Simulation summary

| compound | space group | method | V/N [Å³/atom] |
|---|---|---|---|
| Ba2ZrTiO6 | P4/mmm | PBE+U | 14.2 |